alpha-aluminium oxide, Os on the Al site (Os_Al), charge +2, spin 3/2, about C3 symmetry, nucleus: Al with 6 O at 1.82 to 2.03 Å, 3.6 Å from the atom with the most spin, mean of 3 alike / PBEsol on HSE06 geometries (remark: the isotropic part lacks core polarization) / isotropic ²⁷Al HFCC: 3.32 MHz / axial part b of the aluminum-27 hyperfine interaction (A∥ = A_iso + 2b): 0.74 MHz
wurtzite aluminum nitride, Pd on the Al site (Pd_Al), charge -2, spin 1/2, about Cs symmetry, nucleus: Al with 4 N at 1.81 to 1.91 Å, 3.2 Å from the atom with the most spin / HSE06 (remark: the isotropic part lacks core polarization) / isotropic ²⁷Al HFCC: 2.79 MHz / axial part b of the aluminum-27 hyperfine interaction (A∥ = A_iso + 2b): 0.49 MHz